Formula & Space group & System & Functional & Remark & Result \\
\hline
MAX-phase Ti2GaN & - & - & r2SCAN & - & formation energy -1.33 eV per atom \\
TaMo2S5Se & P3m1, no. 156 & - & rVV10 & - & mean density of states in a window of roughly ±0.2 eV centred on E_F 0.292 states/eV per atom; Hill-averaged shear modulus G_H 33.10 GPa; E_VRH 82.94 GPa; C11 191.8 GPa; C12 56.85 GPa; C13 15.21 GPa \\
YTi2Al6 & P6/mmm, no. 191 & - & MACE-MPA-0 (machine-learned potential) & - & formation energy -0.29 eV per atom \\
CsBe4P3 & P4/mmm, no. 123 & - & AK13 & - & directionally averaged hole effective mass (harmonic mean) 0.439 m_e \\
BaSrSi & Pnma & - & MS-PBEl & doubtful: it includes the strain energy of another functional's geometry & formation energy -0.36 eV per atom \\
CsKH2O2 & P1, no. 1 & - & DD-r2SCANH & - & calculated band gap E_g 7.29 eV \\
Al2BAs3 & I-4m2, no. 119 & at 2 GPa & r2SCAN & - & V/N 19.3 Å3/atom \\
InAlO3 & Pm-3m, no. 221 & - & r2SCAN & - & formation energy -2.08 eV per atom \\
ScBiO3 & Cc, no. 9 & - & GAM & - & calculated band gap E_g 2.78 eV \\
ScZnPO & R-3m & - & MACE-MPA-0+D3(BJ) (machine-learned potential) & - & V/N 14.4 Å3/atom \\
RbAgSb2S4 & C2, no. 5 & - & SG4 & - & calculated smallest direct gap 0.979 eV \\
ordered VI1.25Br0.75 & Cm, no. 8 & - & r2SCAN+D3(BJ) & not the ground state & V/N 30.1 Å3/atom \\